Simulation summary

Q: What does r2SCAN+rVV10 give for YZr3S6 (space group C2/m)?
A: The modulus of rigidity (G) is 46 GPa and the elastic modulus (E) is 113 GPa.

Q: What does r2SCAN+D4 give for MgHfTe2IBr (space group P3m1)?
A: The modulus of rigidity (G) is 13 GPa and the elastic modulus (E) is 32 GPa.

Task: estimate the PBEsol result for Pt5Si3 (space group Amm2).
Answer: modulus of rigidity (G) 53 GPa and elastic modulus (E) 147 GPa

Task: estimate the r2SCAN result for NiS (space group P213).
Answer: modulus of rigidity (G) 36 GPa and elastic modulus (E) 96 GPa

Task: estimate the r2SCAN result for W2CuGaAl4 (space group P42/mcm).
Answer: modulus of rigidity (G) 114 GPa and elastic modulus (E) 279 GPa

Task: estimate the r2SCAN result for Ta3Co2Ni4Zn3 (space group P-3m1).
Answer: modulus of rigidity (G) 69 GPa and elastic modulus (E) 187 GPa

Task: estimate the r2SCAN result for Zn2GaGeI3 (space group Pmm2).
Answer: modulus of rigidity (G) 14 GPa and elastic modulus (E) 35 GPa

Task: estimate the r2SCAN result for FeB4 (space group Pnnm).
Answer: modulus of rigidity (G) 206 GPa and elastic modulus (E) 498 GPa

Q: What does r2SCAN give for TiNbO3N (space group P21)?
A: The modulus of rigidity (G) is 114 GPa and the elastic modulus (E) is 294 GPa.

Q: What does PBEsol give for YAuH2 (space group P4/nmm)?
A: The modulus of rigidity (G) is 41 GPa and the elastic modulus (E) is 109 GPa.

Q: What does r2SCAN give for Lu6SeS4 (space group C2/m)?
A: The modulus of rigidity (G) is 50 GPa and the elastic modulus (E) is 127 GPa.

Q: What does r2SCAN+rVV10 give for TiNb2 (space group P21/m)?
A: The modulus of rigidity (G) is 30 GPa and the elastic modulus (E) is 84 GPa.

Task: estimate the r2SCAN+rVV10 result for AgCuZnSiTe4 (space group I-4).
Answer: modulus of rigidity (G) 22 GPa and elastic modulus (E) 59 GPa

Q: What does r2SCAN+U give for Cr3O5 (space group P-1)?
A: The modulus of rigidity (G) is 77 GPa and the elastic modulus (E) is 199 GPa.

Q: What does r2SCAN+rVV10 give for Hf2AsTe2 (space group R-3m)?
A: The modulus of rigidity (G) is 28 GPa and the elastic modulus (E) is 70 GPa.

Task: estimate the r2SCAN result for CeV4O12 (space group I41/acd).
Answer: modulus of rigidity (G) 26 GPa and elastic modulus (E) 67 GPa

Q: What does r2SCAN give for RuVO4 (space group P-421m)?
A: The modulus of rigidity (G) is 98 GPa and the elastic modulus (E) is 261 GPa.

Task: estimate the r2SCAN+rVV10 result for MgSnSb2 (space group I-42d).
Answer: modulus of rigidity (G) 18 GPa and elastic modulus (E) 47 GPa

Task: estimate the r2SCAN result for In2ThO4 (space group P4/mmm).
Answer: modulus of rigidity (G) 47 GPa and elastic modulus (E) 125 GPa

Q: What does r2SCAN give for ScZr4Os5 (space group C2/m)?
A: The modulus of rigidity (G) is 109 GPa and the elastic modulus (E) is 278 GPa.

Q: What does LDA give for Sc3Zr5N8 (space group R-3m)?
A: The modulus of rigidity (G) is 172 GPa and the elastic modulus (E) is 424 GPa.

Q: What does r2SCAN give for RbKBa2Ti2Nb2O12 (space group Pm)?
A: The modulus of rigidity (G) is 39 GPa and the elastic modulus (E) is 106 GPa.

Q: What does r2SCAN give for KSrSbO3 (space group P213)?
A: The modulus of rigidity (G) is 8 GPa and the elastic modulus (E) is 23 GPa.

Task: estimate the r2SCAN result for La3Cu3BiAs3 (space group R3c).
Answer: modulus of rigidity (G) 43 GPa and elastic modulus (E) 108 GPa